| Crystal | Space group | Case | Method | Remark | ε_∞ (isotropic average) | Zero-frequency electronic refractive index (directional average) |
|---|---|---|---|---|---|---|
| MgCd4S2Se3 | Imm2 | -3% biaxial strain parallel to (001) | GGA-PBEsol | doubtful | 6.634 | 2.576 |